Computed values

Crystal & Space group & Functional & Mean distance from W to its 3 nearest neighbours [Å] & Mean distance from Nb to its 3 nearest neighbours [Å] \\
\hline
NbW3S5Te3 & Cm & PBE+D3(BJ) & 2.410 & 2.426 \\